formula, system, method, remark, result
oxidation of the Si-Si linkage in SiH2(SiH3)-SiH3 (a molecular model of silicon) in aqueous media with Cl2 as the oxidant, "one-step oxidation, [etchant] = 1 M, 3 extra explicit H2O", ωB97M-V/SMD//B3LYP-D4, this method missed its lab check, "ΔGRC relative to isolated reactants (T = 25 °C) 26.0 kJ mol⁻¹; Gibbs energy of the transition state relative to the separated reactants (Si-O forms, Si-Cl forms, Si-Si breaks, Cl-Cl breaks and 2 H transfers, 25 °C) 101.6 kJ/mol; relative Gibbs energy of the post-reaction complex (25 °C, separated reactants as zero) -353.5 kJ mol⁻¹"
aqueous Ga-O scission with the HF/H3O⁺ pair as the etchant (GaF2(H2O)-OGa(OH)2(H2O) cluster for Ga2O3), "pathway with the new ligand coordinating to the metal first, 3 additional explicit waters, preformed etchant complex at 1 mol/L", LC-ωPBE-D3(BJ)/SMD//B3LYP-D4, "this method missed its lab check; includes the metal's uptake of water; the metal may hold too few waters; forms with a further bridge, which can be much lower, were left out", "ΔGRC relative to isolated reactants (T = 25 °C) -26.7 kJ mol⁻¹; Gibbs energy of activation for TS1 measured from the separated reactants (Ga-F formation and H transfer, 25 °C) -0.2 kJ mol⁻¹; G_rel of the intermediate after coordination of a new non-water ligand to the metal and before bond cleavage (25 °C, reference: separated reactants) -44.6 kJ mol⁻¹; free energy of the second transition state (Ga–O bond breaking) relative to the isolated reactants at 25 °C -10.2 kJ mol⁻¹; relative Gibbs energy of the post-reaction complex (25 °C, separated reactants as zero) -28.6 kJ mol⁻¹"
Mo–O bond cleavage in MoO2(OH)-OMoO2OH (a cluster model of MoO3) by NH3 in aqueous solution, "plus 3 explicit H2O, etchant conc. 1 M, route beginning with attachment of the incoming group to the metal", LC-ωPBE-D3(BJ)/SMD//B3LYP-D4, "this method missed its lab check; includes the metal's uptake of water; the metal may hold too few waters; forms with a further bridge, which can be much lower, were left out", "ΔGRC relative to isolated reactants (T = 25 °C) -51.3 kJ mol⁻¹; Gibbs energy of activation for TS1 measured from the separated reactants (Mo-N formation and H transfer, 25 °C) 20.4 kJ mol⁻¹; G_rel of the intermediate after coordination of a new non-water ligand to the metal and before bond cleavage (25 °C, reference: separated reactants) -18.8 kJ mol⁻¹; relative Gibbs energy of the post-reaction complex (25 °C, separated reactants as zero) 4.5 kJ mol⁻¹"
Si-O bond breaking by OH⁻(aq) in SiO2 modeled as a Si(OSiH3)(OH)F-OSiH3 cluster, "associative attack at 1 molar etchant, with 3 more water molecules included explicitly", DLPNO-CCSD(T)/CBS//B3LYP-D4 plus ωB97M-V/SMD solvation, this method missed its lab check, "ΔGRC relative to isolated reactants (T = 25 °C) -28.3 kJ mol⁻¹; G(TS1) − G(separated reactants) for Si–O formation at 25 °C 40.1 kJ mol⁻¹; free energy of the adduct intermediate relative to the isolated reactants at 25 °C -23.8 kJ mol⁻¹; free energy of the second transition state (Si–O bond breaking) relative to the isolated reactants at 25 °C 14.8 kJ mol⁻¹; relative Gibbs energy of the post-reaction complex (25 °C, separated reactants as zero) -18.7 kJ mol⁻¹"